crystal, case, theory, remark, result
B-Nb2O5, Li dopant on a Nb site (LiNb), HSE06, this charge state isn't settled, "shortest Li–O bond length, q = +1 1.85 angstrom; off-center displacement of Li (charge state +1) 0.71 angstrom; shortest Li–O bond length, q = -1 1.91 angstrom; off-center displacement of Li (charge state -1) 0.45 angstrom; shortest Li–O bond length, q = -4 1.92 angstrom; off-center displacement of Li (charge state -4) 0.05 angstrom"
zircon-type O4SiZr, Li dopant on a Si site (LiSi), DD-RSH-CAM, -, "shortest Li–O bond length, q = +3 1.81 angstrom; off-center displacement of Li (charge state +3) 1.88 angstrom; shortest Li–O bond length, q = +2 1.75 angstrom; off-center displacement of Li (charge state +2) 1.86 angstrom; shortest Li–O bond length, q = +1 1.75 angstrom; off-center displacement of Li (charge state +1) 1.76 angstrom"